{"formula": "Hf₅NbPd₄Al₆", "sg": "Amm2, No. 38", "xc": "r2SCAN+SOC", "remark": "doubtful: it includes the strain energy of another functional's geometry", "formation energy referenced to the P6̄2m phases of Hf₃Pd₂Al₃ and Nb₃Pd₂Al₃ [meV per atom]": 5.132}